DFT results

* hexagonal vanadium aluminum carbide (V$_2$AlC) (P6$_3$/mmc), MAX phase, [$\bar{1}$2$\bar{1}$0] shear in the (10$\bar{1}$0) plane with the other five stress components relaxed: r²SCAN true stress in shear at 21% strain 23.6 GPa, true stress in shear at 24.5% strain 24.6 GPa, true stress in shear at 26.2% strain 24.5 GPa, true stress in shear at 28% strain 23.6 GPa